DFT results

Mo (space group No. 229), ordered alloy formed by replacing 1 out of every 16 Mo atoms with Zn, charge-neutral Mo15Zn cell with Pm-3m symmetry, uniaxial tensile loading along [100], all other stress components relaxed to zero; r2SCAN meta-GGA; lateral strain ε_lat normal to the plane containing the load axis and [010] at 1% longitudinal tensile strain: -0.3 %; lateral strain ε_lat normal to the plane containing the load axis and [010] at 2.5% longitudinal tensile strain: -0.7 %; lateral strain ε_lat normal to the plane containing the load axis and [010] at 5% longitudinal tensile strain: -1.4 %; lateral strain ε_lat normal to the plane containing the load axis and [010] at 7.5% longitudinal tensile strain: -2.1 %; lateral strain ε_lat normal to the plane containing the load axis and [010] at 10% longitudinal tensile strain: -2.8 %; lateral strain ε_lat normal to the plane containing the load axis and [010] at 12.5% longitudinal tensile strain: -3.6 %
NiSi2 (space group No. 225), fluorite lattice, pulled along [100], free to deform laterally and in shear; r2SCAN meta-GGA (remark: past the first instability in r2SCAN); lateral strain in the [010] direction at 55% elongation: -10.6 %; lateral strain in the [010] direction at 57.5% elongation: -10.8 %; lateral strain in the [010] direction at 60% elongation: -10.8 %; lateral strain in the [010] direction at 62.5% elongation: -11.0 %; lateral strain in the [010] direction at 65% elongation: -11.1 %; lateral strain in the [010] direction at 67.5% elongation: -11.2 %
In2O3 (space group Ia-3), bixbyite-type structure, in tension along [110], other stresses relaxed; r2SCAN meta-GGA; lateral strain in the [001] direction at 15% elongation: -4.9 %; lateral strain in the [001] direction at 16.2% elongation: -5.3 %; lateral strain in the [001] direction at 17.5% elongation: -5.5 %
AlCo (space group No. 221), under uniaxial tension along [100], all other stress components relaxed; r2SCAN meta-GGA (remark: run without spin, though a magnetic state lies lower at the highest stress); lateral strain ε_lat normal to the plane containing the load axis and [010] at 15% longitudinal tensile strain: -4.2 %; lateral strain ε_lat normal to the plane containing the load axis and [010] at 17.5% longitudinal tensile strain: -5.0 %; lateral strain ε_lat normal to the plane containing the load axis and [010] at 20% longitudinal tensile strain: -5.7 %; lateral strain ε_lat normal to the plane containing the load axis and [010] at 22.5% longitudinal tensile strain: -6.4 %; lateral strain ε_lat normal to the plane containing the load axis and [010] at 25% longitudinal tensile strain: -7.0 %
RuSi (space group Pm-3m), under a constant hydrostatic pressure of 4 GPa, in tension along [111], other stresses relaxed, stress and strain counted from the hydrostatic state; r2SCAN meta-GGA (remark: past the first instability in r2SCAN); lateral strain in the [1-10] direction at 25% elongation: -6.3 %; lateral strain in the [1-10] direction at 27.5% elongation: -6.8 %; lateral strain in the [1-10] direction at 30% elongation: -7.3 %; lateral strain in the [1-10] direction at 32.5% elongation: -7.8 %
Si2Zr (space group No. 63), C49-type, c < a < b, uniaxial tensile stress along [001], other stress components zero; r2SCAN meta-GGA; lateral strain in the [100] direction at 1% elongation: -0.2 %; lateral strain in the [100] direction at 2.5% elongation: -0.6 %; lateral strain in the [100] direction at 5% elongation: -1.1 %; lateral strain in the [100] direction at 7.5% elongation: -1.6 %
InP (space group No. 216), ordered alloy formed by replacing 1 out of every 8 In atoms with C, cell formula In7CP8, SG R3m, charge 0, tensile axis [111], other σij = 0; r2SCAN meta-GGA (remark: the cell distorts with no load, and only one orientation of that was followed); lateral strain ε_lat normal to the plane containing the load axis and [1-10] at 15% longitudinal tensile strain: -2.0 %; lateral strain ε_lat normal to the plane containing the load axis and [1-10] at 16.7% longitudinal tensile strain: -1.9 %; lateral strain ε_lat normal to the plane containing the load axis and [1-10] at 17.5% longitudinal tensile strain: -1.8 %; lateral strain ε_lat normal to the plane containing the load axis and [1-10] at 18.1% longitudinal tensile strain: -1.8 %
SiC (space group F-43m), in tension along [210], other stresses relaxed; r2SCAN meta-GGA; lateral strain in the [001] direction at 15% elongation: -4.6 %; lateral strain in the [001] direction at 17.5% elongation: -5.5 %; lateral strain in the [001] direction at 20% elongation: -6.5 %; lateral strain in the [001] direction at 22.5% elongation: -7.5 %; lateral strain in the [001] direction at 25% elongation: -8.7 %; lateral strain in the [001] direction at 27.5% elongation: -10.0 %
O2Zr (space group No. 29), polar orthorhombic structure with a > c > b, pulled along [010], all other stress components relaxed to zero; r2SCAN meta-GGA; lateral strain in the [100] direction at 1% elongation: -0.3 %; lateral strain in the [100] direction at 2.5% elongation: -0.7 %; lateral strain in the [100] direction at 5% elongation: -1.4 %; lateral strain in the [100] direction at 7.5% elongation: -2.1 %; lateral strain in the [100] direction at 10% elongation: -2.7 %; lateral strain in the [100] direction at 12.5% elongation: -3.6 %
CaO (space group No. 225), under uniaxial tension along [111], all other stress components relaxed; r2SCAN meta-GGA (remark: past the first instability in r2SCAN); lateral strain in the [1-10] direction at 50% elongation: 3.6 %
W (space group No. 223), A15 structure, uniaxial tension along [100], all other stress components relaxed; r2SCAN meta-GGA (remark: past the first instability in r2SCAN); lateral strain in the [010] direction at 15% elongation: -2.9 %; lateral strain in the [010] direction at 17.5% elongation: -3.3 %; lateral strain in the [010] direction at 20% elongation: -3.7 %; lateral strain in the [010] direction at 22.5% elongation: -4.1 %; lateral strain in the [010] direction at 25% elongation: -4.4 %; lateral strain in the [010] direction at 27.5% elongation: -4.8 %
Ru (space group No. 194), ordered alloy formed by replacing 1 out of every 16 Ru atoms with P, neutral Ru15P cell of symmetry Pm, in tension along [0001], other stresses relaxed; r2SCAN meta-GGA (remark: run without spin, though a magnetic state lies lower at the highest stress; the cell distorts with no load, and only one orientation of that was followed); lateral strain in the [2-1-10] direction at 1% elongation: -0.3 %; lateral strain in the [2-1-10] direction at 2.5% elongation: -0.6 %; lateral strain in the [2-1-10] direction at 5% elongation: -1.1 %; lateral strain in the [2-1-10] direction at 7.5% elongation: -1.4 %; lateral strain in the [2-1-10] direction at 8.8% elongation: -1.6 %; lateral strain in the [2-1-10] direction at 10% elongation: -1.8 %